First-principles data

With B1WC, we obtain for ordered Zr0.5Ti0.5SnSSe3 in Cm, #8 (remark: doubtful: it includes the strain energy of another functional's geometry) a mixing energy relative to TiSnSSe3 and ZrSnSSe3 in the P3m1 structure of 2.681 meV atom⁻¹.